DFT results

Crystal  Case  Method  Remark  Product-complex free energy at 25 °C, referenced to the free reactants [kJ/mol]
H$_3$O⁺-assisted hydrolysis of SiH(GeH$_3$)$_2$–OH (a cluster mimicking SiGe) at the Si–O bond in water  3 extra explicit H2O, [etchant] = 1 M, associative pathway  PBE0-D3(BJ)/SMD//B3LYP-D4  this method missed its lab check; a structure keeps a stray imaginary mode; probably too high, as the hydronium must stay beside the bond  21.2
Si–O bond cleavage in Si(OSiH$_3$)(OH)$_2$-OH (a cluster model of SiO$_2$) by H$_2$PO$_4$⁻ in aqueous solution  3 extra explicit H2O, [etchant] = 1 M, associative pathway  ωB97M-V/SMD//B3LYP-D4  this method missed its lab check  -0.8
wet-etch step in which aqueous H$_3$O⁺ breaks the Si-Cl bond of Si(SiH$_3$)$_3$-Cl (a model cluster for silicon previously etched with a halogen) by acid hydrolysis  microsolvated with 1 extra H2O, 1 mol·L⁻¹ etchant, adduct-free direct route  PBE0-D3(BJ)/SMD//B3LYP-D4  this method missed its lab check; a structure keeps a stray imaginary mode; with so few waters the separated reactants lie too high, so the etchant seems too reactive  80.4
the aqueous cleavage of the Hf-N bond of HfF3-NH2 (a cluster model of the oxidised surface of a nitride of Hf) by H2O2 (keeping its O-O bond)  3 further explicit waters, etchant at 1 mol/L, a path on which the metal first binds the new group  PBE0-D3(BJ)/SMD//B3LYP-D4  this method missed its lab check; includes the metal's uptake of water; the metal may hold too few waters  -151.1
Si–N bond cleavage in Si(CH$_3$)(NH$_2$)$_2$-NHSiH$_3$ (a cluster model of SiCN) by H$_2$PO$_4$⁻ in aqueous solution  3 extra explicit H2O, [etchant] = 1 M, associative pathway  ωB97M-V/C-PCM//B3LYP-D4  this method missed its lab check  -36.7
aqueous cleavage of the Si-Si bond of Si(NH2)3-SiH3 (a cluster model of silicon-rich nitride) by F⁻  3 extra explicit H2O, [etchant] = 1 M, associative pathway  LC-ωPBE-D3(BJ)/SMD//B3LYP-D4  this method missed its lab check  -54.7
reaction in which H$_2$O$_2$ in water oxidizes the germanium–silicon bond of the SiGe model cluster GeH$_2$(SiH$_3$)-SiH$_3$  with 6 extra water molecules treated explicitly, 1 mol L⁻¹ etchant, oxidation via a multistep mechanism  ωB97M-V/SMD//B3LYP-D4  this method missed its lab check  -392.9
the aqueous cleavage of the Si-O bond of SiF3-OGe(OH)3 (a cluster model of SiGe's oxide) by water (helped by H3PO4)  3 further explicit waters, etchant at 1 mol/L, associative path  LC-ωPBE-D3(BJ)/SMD//B3LYP-D4  this method missed its lab check  29.0
oxidation of the Ge–Si bond in SiGe (modeled by the cluster Ge(SiH$_3$)$_2$(OH)-SiH$_3$) by H$_2$O$_2$ combined with HCl in aqueous solution  +3 explicit H2O, [preassociated etchant] = 1 M, stepwise oxidation  ωB97M-V/SMD//B3LYP-D4  this method missed its lab check  -442.2
the aqueous cleavage of the Si-N bond of SiF3-NHSi(NH2)3 (a cluster model of silicon nitride) by water  3 further explicit waters, in pure water, associative path  LC-ωPBE-D3(BJ)/SMD//B3LYP-D4  this method missed its lab check  -52.9
HF attack on a TaO(OH)$_2$-OTaO(OH)$_2$ cluster representing Ta$_2$O$_5$ with Ta–O bond rupture in aqueous medium  pathway with the entering group first bound to the metal, at 1 M etchant with 6 more explicit waters  PBE0-D3(BJ)/SMD//B3LYP-D4  this method missed its lab check; includes the metal's uptake of water; the metal may hold too few waters; forms with a further bridge, which can be much lower, were left out  -75.4
aqueous cleavage of the In-O bond of In(OH)$_2$(H$_2$O)-OSn(OH)$_3$ (a cluster model of an oxide of In, Ga, Zn or Sn, such as IGZO or ITO) by HF$_2$⁻  pathway with the entering group first bound to the metal, at 1 M etchant with 3 more explicit waters  ωB97M-V/SMD//B3LYP-D4  this method missed its lab check; includes the metal's uptake of water; the metal may hold too few waters; forms with a further bridge, which can be much lower, were left out  -118.5